{"compound": "zinc aluminate spinel", "space_group": "Fd-3m", "system": "neutral vacancy on the zinc sublattice, simulation box of 28 atoms", "method": "LDA", "net spin magnetisation per cell [μ_B]": 2, "highest spin magnetic moment among all atomic sites [μ_B]": 0.449}